Simulation summary

| compound | space group | case | theory | remark | result |
|---|---|---|---|---|---|
| trigonal ReSiTi | No. 157 | Re-site vanadium, site fraction 1/9 | AM05 | - | density of states within about 0.4 eV of the Fermi energy 0.424 states/eV per atom |
| C15 HfNi2 | No. 227 | - | vdW-DF-cx | - | density of states within about 0.4 eV of the Fermi energy 0.758 states/eV per atom |
| orthorhombic CoFePd2 | No. 47 | Fe-site Ga (Ga_Fe), site fraction 1/8 | DFT-PBE | - | density of states within about 0.4 eV of the Fermi energy 0.977 states/eV per atom; spin polarisation near the Fermi level -68.38 %; net magnetic moment of the simulation cell (spin only) 41.72 Bohr magnetons; maximum site-projected spin moment 3.085 Bohr magnetons |
| A15 Mo3Al | Pm-3n | neutral Al-on-Mo antisite, 32-atom cell | r2SCAN+rVV10 | - | density of states within about 0.4 eV of the Fermi energy 0.480 states/eV per atom |
| TiAl3 | Cmmm | neutral Al-on-Ti antisite, 36-atom cell | DFT-r2SCAN | - | density of states within about 0.4 eV of the Fermi energy 0.499 states/eV per atom |
| tetragonal CGe2Si | No. 115 | neutral Ge on the Si site (Ge_Si), cell size N_atoms = 32 | DFT-PBEsol | - | density of states within about 0.4 eV of the Fermi energy 0.097 states/eV per atom |
| trigonal Ge2InSbTe5 | No. 156 | Ge-site B (B_Ge) (site 1 of 2), site fraction 1/8 | DFT (LDA) | - | density of states within about 0.4 eV of the Fermi energy 0.307 states/eV per atom |
| trigonal CdInSb2Sr | No. 156 | Sb-site Sn (Sn_Sb) (next to 1 Cd and 3 In), 25% Sn substitution | DFT-PBEsol | - | density of states within about 0.4 eV of the Fermi energy 0.243 states/eV per atom |
| rhombohedral CSi6Sn | No. 160 | - | GFN1-xTB (tight binding) | - | density of states within about 0.4 eV of the Fermi energy 0.318 states/eV per atom |
| monoclinic AlCu3 | No. 11 | - | DFT-r2SCAN | - | density of states within about 0.4 eV of the Fermi energy 0.262 states/eV per atom |
| tetragonal Au4BiGa2SbSn4 | No. 111 | - | DFT-PBEsol | doubtful | density of states within about 0.4 eV of the Fermi energy 0.496 states/eV per atom |
| trigonal Ge11Pb | No. 156 | Pb-site Sb (Sb_Pb), site fraction 1/4 | DFT-PBEsol | - | density of states within about 0.4 eV of the Fermi energy 0.150 states/eV per atom |